Task: estimate the DFT-PBEsol result for LiScS2 [R-3m] (-1% biaxial strain in the (0001) plane).
Answer: static dielectric constant 19